Calculated properties

Compound & Symmetry & Case & Functional & Result & lab value \\
\hline
monoclinic arsenic triselenide & - & - & LDA & calculated widest gap near the Fermi level 1.197 eV; calculated gap between filled and empty levels 1.197 eV & band gap 1.8 eV \\
In$_{2}$Ga$_{2}$PAs$_{3}$ & Pm & neutral interstitial F atom, 32-atom supercell & HSE06 & calculated widest gap near the Fermi level 0.844 eV; calculated gap between filled and empty levels 0.000 eV & - \\
wurtzite-derived beryllium silicon nitride & - & Re replacing Si, substitution level 1/8 & HSE06 & calculated widest gap near the Fermi level 2.094 eV; calculated gap between filled and empty levels 1.708 eV; net spin moment of the cell 1 μB & - \\
InGa6P2As5 & Cm & neutral Ga vacancy (site 6 of 6), 42-atom cell & HSE06 & calculated widest gap near the Fermi level 1.256 eV; calculated gap between filled and empty levels 0.000 eV & - \\